Compound; Space group; Case; lab value; Method; Result
LiPaO3; R3c; -; -; r²SCAN; "ρ 7.19 g/cm3; energy relative to competing phases 11 meV per atom"
Hg9O8Cl2; P-1; -; -; r2SCAN+rVV10; "ρ 9.90 g/cm3; energy relative to competing phases 28 meV per atom; E_coh 2.18 eV atom⁻¹"
O4N3H9S2; P1; spin polarisation off; -; r2SCAN+D4; ρ 1.69 g/cm3
Cs3KZnSe3; P31c; -; -; r2SCAN+rVV10; "ρ 4.11 g/cm3; energy relative to competing phases 50 meV per atom; E_coh 2.87 eV atom⁻¹"
CeRu5Al4; R-3m; -; -; r²SCAN; "ρ 8.64 g/cm3; E_coh 5.61 eV atom⁻¹; DOS at the Fermi level 0.409 per eV per atom"
BaRhSF; P4/nmm; no spin; -; GGA-PBE; "ρ 5.98 g/cm3; E_coh 4.87 eV atom⁻¹; DOS at the Fermi level 0.67 per eV per atom"
NaTiF5; I212121; -; -; r²SCAN; "ρ 2.32 g/cm3; E_coh 4.95 eV atom⁻¹"
Rh2TiAl; P4/mmm; -; -; r²SCAN; "ρ 8.27 g/cm3; energy relative to competing phases 82 meV per atom; E_coh 5.78 eV atom⁻¹; DOS at the Fermi level 0.64 per eV per atom"
InCl; Pnma; -; "InCl (P213): cohesive energy 2.95 eV per atom; InCl (β (yellow, cubic), P213): density 4.24 g/cm³"; GGA-PBE; "ρ 3.99 g/cm3; energy relative to competing phases 4 meV per atom; E_coh 2.73 eV atom⁻¹"
Cs2SrCaTh2Cl14; Cmcm; -; -; r2SCAN+rVV10; "ρ 3.88 g/cm3; E_coh 4.46 eV atom⁻¹"
NiB3P5; Pmma; -; -; GGA-PBE; "ρ 3.59 g/cm3; energy relative to competing phases 70 meV per atom; E_coh 4.90 eV atom⁻¹; DOS at the Fermi level 0.21 per eV per atom"
BaH2; P4/nmm; -; BaH2 (orthorhombic, Pnma): density 4.16 g/cm³ (298 K); r2SCAN+rVV10; "ρ 4.19 g/cm3; energy relative to competing phases 24 meV per atom; E_coh 2.94 eV atom⁻¹"
LaLuSe3; Cmcm; -; -; r2SCAN+rVV10; "ρ 6.94 g/cm3; E_coh 5.63 eV atom⁻¹"
Fe2NiIrPt; P2/m; -; -; r²SCAN; "ρ 14.16 g/cm3; energy relative to competing phases 58 meV per atom; E_coh 5.55 eV atom⁻¹; DOS at the Fermi level 0.49 per eV per atom"
Sr2CuFe2N3; C2/c; -; -; GGA-PBE; "ρ 5.36 g/cm3; energy relative to competing phases 26 meV per atom; E_coh 4.53 eV atom⁻¹; DOS at the Fermi level 0.25 per eV per atom"
Cs2CaMgF6; Fm-3m; -; -; r2SCAN+rVV10; "ρ 4.61 g/cm3; energy relative to competing phases 4 meV per atom; E_coh 4.76 eV atom⁻¹"
CaO2; I4/mmm; -; density 3.23 g/cm³; r²SCAN; "ρ 3.33 g/cm3; energy relative to competing phases 80 meV per atom; E_coh 4.67 eV atom⁻¹"
ZrBr; R-3m; -; -; GGA-PBE; "ρ 5.02 g/cm3; energy relative to competing phases -29 meV per atom; E_coh 4.80 eV atom⁻¹; DOS at the Fermi level 0.19 per eV per atom"
ScMoFeB2; Cmmm; -; -; r²SCAN; "ρ 6.47 g/cm3; E_coh 5.78 eV atom⁻¹; DOS at the Fermi level 0.418 per eV per atom"
LiAuS; Cmcm; -; -; r2SCAN+rVV10; "ρ 6.71 g/cm3; energy relative to competing phases 74 meV per atom; E_coh 3.56 eV atom⁻¹"
AgPbF6; P42/m; -; -; r²SCAN; "ρ 7.14 g/cm3; energy relative to competing phases 19 meV per atom; E_coh 3.13 eV atom⁻¹"
Rb2CeI6; P-3m1; -; -; r2SCAN+rVV10; "ρ 4.49 g/cm3; energy relative to competing phases 46 meV per atom; E_coh 3.13 eV atom⁻¹"
Y2Ir3Al; R-3m; -; -; r²SCAN; "ρ 12.15 g/cm3; E_coh 6.51 eV atom⁻¹; DOS at the Fermi level 0.476 per eV per atom"
Nb5Ga3; I4/mcm; -; -; r²SCAN; "ρ 8.32 g/cm3; energy relative to competing phases 10 meV per atom; E_coh 5.50 eV atom⁻¹; DOS at the Fermi level 0.52 per eV per atom"